First-principles data

DFT-r2SCAN run on YSc2RhIn3Ge2 (#38) (remark: metallic, and in good metals electrons carry most of the heat) finished: B/G = 1.67, vl = 4.96 km s⁻¹, shear wave velocity = 2.86 km s⁻¹, mean acoustic wave velocity = 3.18 km s⁻¹, Debye temperature = 346 K, minimum lattice contribution to the thermal conductivity = 0.79 W/(m K)